DFT results

At the r2SCAN meta-GGA level, the 24 Zn atoms in a-InGaZnO4 (cooling rate 270 K/ps) (melt-quench model no. 6, without defects) (remark: such values missed their lab check; a learned potential made the glass) shows a mean size of the quadrupole coupling C_Q of ⁶⁷Zn (over all) of 24.8 MHz, a mean size of the quadrupole coupling C_Q of ⁶⁷Zn (over the 19 bonded to 4 O) of 24.1 MHz and a mean size of the quadrupole coupling C_Q of ⁶⁷Zn (over the 4 bonded to 5 O) of 21.9 MHz.

At the HSE06 on r2SCAN geometries level, an amorphous mixed oxide of indium, gallium and zinc in the atomic proportions 1:1:2 (in the absence of defects) (remark: such values missed their lab check; a learned potential made the glass) shows a mean size of the quadrupole coupling C_Q of ⁶⁷Zn (highest of 6 quenched samples) of 24.3 MHz, a scatter (1σ) of the mean size of the quadrupole coupling C_Q of ⁶⁷Zn (over 6 quenched samples) of 1.3 MHz, a mean size of the quadrupole coupling C_Q of ⁷¹Ga (mean over 6 quenched samples) of 16.2 MHz, a mean size of the quadrupole coupling C_Q of ⁷¹Ga (lowest of 6 quenched samples) of 14.0 MHz, a mean size of the quadrupole coupling C_Q of ⁷¹Ga (highest of 6 quenched samples) of 17.6 MHz and a scatter (1σ) of the mean size of the quadrupole coupling C_Q of ⁷¹Ga (over 6 quenched samples) of 1.3 MHz.

At the r2SCAN meta-GGA level, the 14 Zn atoms in amorphous mixed oxide of indium, gallium and zinc in the atomic proportions 3:1:1 (melt-quench model no. 3, without defects) (remark: such values missed their lab check; a learned potential made the glass) shows a mean size of the quadrupole coupling C_Q of ⁶⁷Zn (over all) of 25.2 MHz and a mean size of the quadrupole coupling C_Q of ⁶⁷Zn (over the 12 bonded to 4 O) of 24.9 MHz.

At the LAK on r2SCAN geometries level, the 24 Zn atoms in amorphous mixed oxide of indium, gallium and zinc in the atomic proportions 3:1:2 (melt-quench model no. 7, without defects) (remark: such values missed their lab check; a learned potential made the glass) shows a mean size of the quadrupole coupling C_Q of ⁶⁷Zn (over all) of 21.2 MHz, a mean size of the quadrupole coupling C_Q of ⁶⁷Zn (over the 18 bonded to 4 O) of 20.2 MHz and a mean size of the quadrupole coupling C_Q of ⁶⁷Zn (over the 5 bonded to 5 O) of 19.4 MHz.

According to LAK on r2SCAN geometries, the 48 Zn atoms in amorphous mixed oxide of indium, gallium and zinc in the atomic proportions 1:1:4 (melt-quench model no. 3, without defects) (remark: such values missed their lab check; a learned potential made the glass) has a mean size of the quadrupole coupling C_Q of ⁶⁷Zn (over all) of 18.6 MHz, a mean size of the quadrupole coupling C_Q of ⁶⁷Zn (over the 40 bonded to 4 O) of 18.8 MHz and a mean size of the quadrupole coupling C_Q of ⁶⁷Zn (over the 7 bonded to 5 O) of 17.8 MHz.

According to LAK on r2SCAN geometries, the 48 Zn atoms in non-crystalline Ga-Zn oxide of metal composition Ga:Zn = 1:2 (melt-quench model no. 2, without defects) (remark: such values missed their lab check; a learned potential made the glass) has a mean size of the quadrupole coupling C_Q of ⁶⁷Zn (over all) of 22.3 MHz, a mean size of the quadrupole coupling C_Q of ⁶⁷Zn (over the 43 bonded to 4 O) of 22.3 MHz and a mean size of the quadrupole coupling C_Q of ⁶⁷Zn (over the 5 bonded to 5 O) of 22.1 MHz.